Calculated properties

With HISS, we obtain for the O-site N dopant in a-InGaZnO4 (3 K/ps quench) (at an O site originally bonded to Ga at 1.87 Å, Zn at 2.06 Å, In at 2.12 Å) (remark: a learned potential made the glass; not checked against measurements, and a related check on crystals missed; one site in one model) a (−/+) CTL below the CBM of 1.51 eV and a (−/+) CTL above the VBM of 1.89 eV.

With DFT (r2SCAN), we obtain for an O vacancy in amorphous In-Zn oxide (In:Zn = 5:1) (mean over sites) (remark: a learned potential made the glass; not checked against measurements; the RPA puts such levels lower in energy; leaves out sites that trap nothing, so probably too deep for the whole film; some of its traps are shallow in r2SCAN, and may ionise in a larger cell) a (0/2+) CTL below the CBM of -0.67 eV, a position of the +2/0 charge-state transition below the conduction band bottom, once each charge state has taken any downhill hop of -0.92 eV and a trap depth of ε(+2/0) below the CBM, no hop between the two charge states of -0.47 eV.